[PET-MAD-S 1.6+D3(BJ) (machine-learned potential)] YSc2AlN4 (yttrium scandium aluminum nitride) [R3m]: shear modulus (Hill average) = 141.8 GPa, Young's modulus (Hill average) = 343.0 GPa, elastic constant C11 = 384.8 GPa, elastic constant C12 = 117.6 GPa, elastic constant C13 = 82.63 GPa, elastic constant C33 = 433.5 GPa